First-principles data

Task: estimate the GGA-PBEsol result for HfAg (space group #129).
Answer: lowest optical phonon at the zone centre (negative if imaginary) 120.8 cm⁻¹

Q: What does GGA-PBEsol give for Au3NiSn4 (space group #164)?
A: The density of states within about 0.2 eV of the Fermi level is 0.352 states/eV per atom.

Q: What does r²SCAN give for cristobalite-type BPO4 (space group I-4) (+2.25% biaxial strain in the (001) plane) (remark: without LO-TO splitting)?
A: The top optical phonon is 1136 cm-1.

Task: estimate the GGA-PBEsol result for BAl2As3 (space group #156).
Answer: volume 19.8 Å³/atom

Q: What does r²SCAN give for Hf2ZrNbN4 (space group #65) (uniaxially strained by -4.5% along [001])?
A: The volume is 11.3 Å³/atom.

Task: estimate the GGA-PBEsol result for FeZn3C4 (space group #71) (12 GPa).
Answer: volume 9.2 Å³/atom

Task: estimate the GGA-PBE result for PbSnTe2 (space group #166).
Answer: density 7.088 g/cm³, mean distance to the nearest neighbour 3.224 Å, lattice constant a 4.580 Å, lattice constant c 22.48 Å and mean distance from the Te site to its 6 nearest neighbours 3.241 Å

Q: What does GGA-PBE give for Cd2STe (space group #160) (uniaxially strained by +2% along [1-100])?
A: The calculated band gap is 0.00 eV.

Q: What does revTPSS give for InSe (space group P63/mmc)?
A: The density of states within about 0.2 eV of the Fermi level is 0.327 states/eV per atom and the mean Fermi velocity is 7.848 10⁵ m/s.

Q: What does rev-vdW-DF2 give for ScBN2 (space group #187) (remark: without LO-TO splitting)?
A: The top optical phonon is 950 cm-1.

Q: What does r²SCAN give for CdO (space group #136)?
A: The bulk modulus is 91 GPa.
In experiments on CdO (monteponite, Fm-3m), the bulk modulus is 148 GPa (isothermal).

Task: estimate the GGA-PBE result for CsCl-type CuZr (uniaxially strained by +0.8% along [110]) (remark: doubtful).
Answer: net moment 0.18 μB/atom

Q: What does LDA give for CoNi2Cu3 (space group #47)?
A: The net moment is 0.43 μB/atom.

Q: What does GGA-PBE give for VNbO4 (space group I-4m2) (-1.5% uniaxial strain along [001])?
A: The volume is 12.3 Å³/atom.

Q: What does GGA-PBE give for Cs2SnI6 (space group #225) (remark: without LO-TO splitting)?
A: The top optical phonon is 151 cm-1.

Q: What does GGA-PBE give for Ni4GeSi3 (space group #146)?
A: The density of states within about 0.2 eV of the Fermi level is 0.337 states/eV per atom.